DFT results

We ran r2SCAN on a GaCdAsS(10-11) slab (space group R3m, no. 160) (top layer Cd, then As and, on the other side, top layer S, then Ga) and found that its mean specific surface energy is 0.81 J m⁻² and its isotropic part of the mean tensile surface stress is 0.2 N/m.

When the (11-20) surface of Ni6Si2B (space group P-62m) (ending in Ni over 2 Ni and, on the other side, ending in 2 Ni over Si2B) is calculated with r2SCAN, the mean specific surface energy is 2.38 J m⁻² and the isotropic part of the mean tensile surface stress is 2.6 N/m.

When a W7Ti(001) slab (space group P4/mmm, no. 123) (top layer TiW, then 2 W and, on the other side, top layer 2 W, then 2 W and 2 W) is calculated with r2SCAN, the mean specific surface energy is 4.02 J m⁻² and the isotropic part of the mean tensile surface stress is 2.8 N/m.

When the (110) surface of Ti6Ga2C (space group Fm-3m) (ending in 4 Ti over Ti2Ga2C and, on the other side, ending in Ti2Ga2C over 4 Ti) is calculated with r2SCAN, the mean specific surface energy is 2.30 J m⁻² and the isotropic part of the mean tensile surface stress is 1.9 N/m.

We ran r2SCAN on the (100) surface of Sr2Pd2Ge (space group Fdd2) (ending in half a plane of Ge over Sr and, on the other side, ending in half a plane of Ge over SrPd, SrPd, Ge and SrPd) and found that its mean specific surface energy is 0.85 J m⁻² and its isotropic part of the mean tensile surface stress is 1.0 N/m.

We ran r²SCAN+rVV10 on a Sc5SbTe5(001) slab (space group C2/m, no. 12) (top layer Te, then ScTe and, on the other side, top layer ScTe, then ScTe and ScSb) and found that its mean specific surface energy is 0.75 J m⁻² and its isotropic part of the mean tensile surface stress is 0.5 N/m.

When a CuY4Te2Se(10-1) slab (space group P2/m, no. 10) (top layer Y, then TeSe and, on the other side, top layer Y2CuTe, then Y) is calculated with r²SCAN+rVV10, the mean specific surface energy is 0.81 J m⁻² and the isotropic part of the mean tensile surface stress is 1.2 N/m.

When a Co2GdSi2(001) slab (space group I4/mmm, no. 139) (top layer Si, then 2 Co and, on the other side, top layer Gd, then Si) is calculated with r2SCAN, the mean specific surface energy is 1.77 J m⁻² and the isotropic part of the mean tensile surface stress is 0.7 N/m.